When SiMe3Cl adsorbed on bare monoclinic HfO2(001) (adsorbed as the whole molecule, 0.95 per square nanometre) is calculated with r2SCAN+rVV10 (remark: the surface is metastable, as it has a lower form; at best metastable, as a reacted form is lower in r2SCAN+rVV10; a bond of the surface opens), the d_min(Cl_ads-Hf_surf) is 2.62 Å, the largest adsorption-induced change in Si-Cl bond length is 0.109 Å and the largest adsorption-induced change in Si-C bond length is -0.020 Å.